Calculated properties

Compound & Symmetry & Case & Functional & V/N [A^3/atom] \\
\hline
ordered SnSe$_{0.8}$Te$_{0.2}$ & I4/mmm & - & r²SCAN & 28 \\
SrNiCuSi & P6$_3$mc & uniaxially strained by +1.6% along [11$\bar{2}$0] & MACE-MPA-0 (machine-learned potential) & 20 \\
SnS$_2$O$_8$ & C2/m & under 2 GPa pressure & rev-vdW-DF2 & 12 \\
La$_4$As$_2$SSe$_2$ & C2/m & uniaxially strained by -1% along [010] & r²SCAN & 29 \\